First-principles data

With rev-vdW-DF2, we obtain for the reaction Ir(acac)2* + O* → Ir(acac)* + CH3C(O)2CHC(CH3)O* on Ir(111) (acac: acetylacetonate) (remark: this method missed its lab check; the saddle is only one stage's, and another may be higher; a lower path, on which other bonds change too, may exist; a much lower path may exist; DFT didn't follow the whole path) an activation energy relative to the separately adsorbed reactants of 2.42 eV.
Calculations on gaseous Rh(CO) (name: carbonylrhodium) with binary-encounter-Bethe (BEB) theory on Hartree-Fock orbitals with an ωB97M-V threshold (remark: not checked against measurements; Hartree-Fock's electronic state may differ from DFT's) yield a peak value of the total electron ionisation cross-section Q_ion of 8.67 Å² and an electron kinetic energy at the ionisation cross-section peak (E_peak) of 83 eV.
Calculations on Zn on the In site (Zn_In) in bixbyite In2O3 [#206] (charge 0, spin 1/2, on the In site with 6 O at a mean 2.19 Å, about C2 symmetry, nucleus: In with 6 O at 2.12 to 2.24 Å, 4.93 Å from the atom with the most spin, mean of 2 alike) with HSE06 hybrid DFT (remark: a lower, rearranged state exists) yield a quadrupolar coupling constant CQ of ¹¹⁵In of -121 MHz, an EFG asymmetry parameter η of 0.66, a Voronoi spin population of the atom of 0.000 electrons, a l = 0 projected spin population in the atom's PAW sphere of -0.001 electrons and a d contribution to the site's PAW-sphere spin magnetisation of 0.001 electrons.
With RPBE on rescaled r²SCAN geometries, we obtain for B bound to the N vacancy in TiN [#225] (remark: not checked against measurements) a log10 of the vacancy concentration per host atom required to trap 50% of the B at 100 °C of -65.1, a log10 of the vacancy concentration per host atom required to trap 50% of the B at 400 °C of -35.8 and a log10 of the vacancy concentration per host atom required to trap 50% of the B at 800 °C of -22.2.
With PBE0-D3(BJ)/SMD//B3LYP-D4, we obtain for the reaction HCl + Ti(OH)2(OOH)(NHTi(OH)3) → TiCl(OH)2(OOH) + Ti(OH)3(NH2) in aqueous solution (1 molar in pure water, molecules treated as undissociated, explicit solvent omitted) (remark: checked against only a few measurements) a Gibbs free energy change for the reaction at 25 °C of -79.9 kJ mol⁻¹.
With r2SCAN meta-GGA, we obtain for an O atom (bonded to 4 Zn; 3.26 Å from the defect) at an O vacancy holding one H (charge +1; as H on metal; the missing O was bonded to 4 Zn; nearest metals Zn at 1.8 Å, Zn at 1.9 Å, Zn at 1.9 Å, Zn at 2.7 Å and Ga at 3.8 Å) in a-Ga-Zn-O (cation ratio Ga:Zn = 1:5) (remark: such values missed their lab check; a learned potential made the glass) a ¹⁷O quadrupolar coupling constant C_Q of 5.14 MHz and an EFG asymmetry parameter η of 0.44.
Calculations on vapor-phase IrF3(NH2) splitting into neutral IrF3 and NH2 fragments with B2GP-PLYP-D3(BJ)//ωB97X-D3(BJ) (remark: not checked against measurements) yield a bond dissociation energy D_0 of 3.14 eV.
Calculations on initially bare wurtzite ZnO(10-10) with 0.7 O per 100 Å² each replaced by 2 Cl (1.34 nm² supercell) with r²SCAN+rVV10 yield an E_HOMO of the slab (vs. vacuum level) of -6.22 eV and a lowest empty electronic level of the slab, measured from vacuum of -4.92 eV.
With optB88-vdW//rev-vdW-DF2, we obtain for the decomposition of surface-bound CH3NC(CH3)NC to surface-bound CH2NC(CH3)NC and hydrogen adatom on Rh(111) (remark: not checked against measurements) a reaction energy with each species adsorbed separately of -0.09 eV.
With r2SCAN meta-GGA, we obtain for an O atom (of a hydroxyl; neighbours Zn at 1.94 Å (which has 4 O), In at 2.23 Å (6 O), Ga at 2.33 Å (5 O); H at 0.980 Å; 0.98 Å from the defect) at interstitial H (charge -1; as a hydroxyl; nearest metals Zn at 2.5 Å, Ga at 2.9 Å, In at 2.9 Å, Ga at 2.9 Å and In at 3.0 Å) in amorphous InGaZnO_x (In/Ga/Zn molar ratio 3/1/2) (remark: not checked against measurements; a learned potential made the glass; it may ionize in a larger cell; metals trap two of the electrons, and in HSE06 such forms are almost never as stable as charge +1; without the cell's charged background, about 0.2 eV higher per unit of positive charge; with the core hole its sign may differ) an initial-state O 1s core-level binding energy shift relative to the O average in the defect-free film of 1.00 eV and an initial-state O 1s core-level binding energy shift relative to the same atom in the defect-free structure of 1.48 eV.
With PBE0-D3(BJ) on r²SCAN+rVV10 geometries, we obtain for one triplet O2 molecule in Si30C10O55H30 supercell representing OSG (SiCOH) with 1 terminal methyl per 3 Si (one supercell's bottleneck, ring window of 11 Si + 11 O atoms, centered 1.31 Å from the nearest atom of the guest-free host, minimum contact distance d(O–H) = 2.35 Å) (remark: not checked against measurements; the glass is a bond-switching model; the search can miss sites where the gas takes an electron or reacts) an energy barrier for permeation from the gas phase to the highest saddle point on the most favourable path through the glass of 0.44 eV and an Ea for diffusion (highest transition state on the easiest route through the glass vs. the most stable site) of 0.63 eV.
Calculations on the step along [010] on the Al-terminated (100) surface of AlRu [#221] (unreconstructed, one layer high, from the vicinal (201) surface with terraces 6.0 Å wide, second lowest-energy edge termination in PBEsol at midway chemical potentials, whose least coordinated atom is Al with 8 neighbours, with 0.5 fewer Al atoms per period than the crystal and its terraces would have, for the Ru atom with 10 neighbours within 3.09 Å) with DFT (PBEsol) yield an atomic shift from the bulk-truncated position perpendicular to the vicinal plane (positive toward the vacuum) of -0.04 angstrom, an average relative bond-length change Δd/d_bulk of -1.3 % and an occupied d-band center relative to the Fermi level of -1.94 eV.